r²SCAN run on trigonal In4Ge3Se5I2 (space group P3m1), element: Ge finished: mean screening shift of Ge 3d5/2 = 0.29 eV